Simulation summary

Within r2SCAN+SOC, TaMo<sub>6</sub> (space group R-3m) (+2% equibiaxial strain in (0001), other strain components zero) is found to have a D(E) averaged from about 0.2 eV below to about 0.2 eV above E<sub>F</sub> of 0.491 states/eV per atom, a strain energy per atom of 22.24 meV atom⁻¹ and an average in-plane stress (tensile positive) of 10.67 GPa.